Computed values

r2SCAN+rVV10 run on pristine TiN(100), MoOCl4 adsorbed on a full inhibitor layer of pyridine (bound by pyridine → C5H4N* + ½ H2; 4.5 per nm²), less one molecule per cell,, 1.78 nm² cell finished: minimum Cl(molecule)–Ti(surface) distance = 2.53 angstrom, height of the precursor Mo atom above the topmost heavy atom of the undisturbed layer = -0.2 angstrom, total Bader charge of the adsorbed molecule = -1.15 e
r2SCAN+rVV10 run on a-TiO2 with an OH site density of 4.1 sites/nm², HfCl4 adsorbed on a full inhibitor layer of pyridine (bound by pyridine + H* → C5H6N*; 1.4 per nm²), less one molecule per cell,, 1.46 nm² cell (remark: one patch of a glass that a learned potential made) finished: minimum Cl(molecule)–Ti(surface) distance = 2.59 angstrom, minimum Hf(molecule)–O(surface) distance = 2.13 angstrom, height of the precursor Hf atom above the topmost heavy atom of the undisturbed layer = 0.9 angstrom, total Bader charge of the adsorbed molecule = -0.10 e